Within r²SCAN, tetragonal AlGaP$_{2}$ (No. 115) is found to have a first-neighbor distance r(Al–P) of 2.37 angstrom and a first-neighbor distance r(Ga–P) of 2.37 angstrom.